DFT results

Crystal & Case & Theory & Work function φ [eV] \\
\hline
Bi$_{3}$Pd$_{2}$Sr$_{2}$ & (100)-oriented film, about 11 Å thick (on the ordered crystal's own axes) & GGA-PBEsol & 3.1 \\